Calculated properties

r2SCAN with HSE06 band edges run on α-GaPO4 [P3_121, no. 152], Mg at the Ga position (Mg_Ga) (remark: further charges may be stable) finished: PL FWHM (300 K, electron capture, initial charge 0) = 0.86 eV